Simulation summary

We ran r²SCAN on ordered K₀.₅Na₀.₅O₃ (#2) and found that its total magnetic moment per atom is 0.00 μ_B/atom.
We ran r²SCAN on HfCoCuAl (#164) and found that its total magnetic moment per atom is 0.00 μ_B/atom.
When Ag₂FeTeO₆ (#148) is calculated with r2SCAN+U, the total magnetic moment per atom is 0.60 μ_B/atom.
When Na₃Ce₃PaS₈ (#166) is calculated with r2SCAN+rVV10, the total magnetic moment per atom is 0.27 μ_B/atom.
We ran r2SCAN+U on Mn₃O₅ (#2) and found that its total magnetic moment per atom is 1.38 μ_B/atom.
We ran r²SCAN on L21 ScCo₂Ga and found that its total magnetic moment per atom is 0.00 μ_B/atom. When it is measured, the saturation moment per atom is 0.125 μB (at 4.2 or 5 K).
We ran r²SCAN on Sc₆Ga₂C (#225) and found that its total magnetic moment per atom is 0.12 μ_B/atom.
When TiV2Pd8 (C2/m) is calculated with r²SCAN, the total magnetic moment per atom is 0.00 μ_B/atom.
We ran r²SCAN on CaCrZr₂N₄ (#63) and found that its total magnetic moment per atom is 0.00 μ_B/atom.
When Ba₄ScRe₂O₁₂ (#166) is calculated with r²SCAN, the total magnetic moment per atom is 0.05 μ_B/atom.
When MgMnGe₂O₆ (#15) is calculated with r2SCAN+U, the total magnetic moment per atom is 0.00 μ_B/atom.
When La₄IrSn (#11) is calculated with r²SCAN, the total magnetic moment per atom is 0.00 μ_B/atom.
When CsFe₃(SeO₃)₂F₆ (#164) is calculated with r2SCAN+U, the total magnetic moment per atom is 0.28 μ_B/atom.
We ran r2SCAN+U on MgZnMoO4 (Imma) and found that its total magnetic moment per atom is 0.00 μ_B/atom.
When C₂₀H₂₈CoNa₂O₂₆ (#2) is calculated with r2SCAN+U+rVV10, the total magnetic moment per atom is 0.04 μ_B/atom.
When Tl₂Mn₂ZrSe₄ (#12) is calculated with r²SCAN, the total magnetic moment per atom is 0.00 μ_B/atom.